Calculated properties

Calculations on an In atom (neighbours O at 2.03, 2.06, 2.11 and 2.13 Å; nearest metal Zn at 3.09 Å; 7.7 Å from the defect) at an O vacancy holding one H (charge 0; as H on metal; the missing O was bonded to 1 In and 2 Ga; nearest metals Ga at 1.7 Å, Ga at 1.7 Å, Zn at 2.9 Å, In at 3.4 Å and Zn at 3.5 Å) in InGaZnO4 (amorphous, quench rate = 270 K/ps) with DFT (r2SCAN) (remark: a learned potential made the glass; this form is never the stable one in HSE06) yield a net s spin on the atom (in its PAW sphere) of 0.003 electrons, a net p spin on the atom (in its PAW sphere) of 0.003 electrons and a net d spin on the atom (in its PAW sphere) of 0.001 electrons.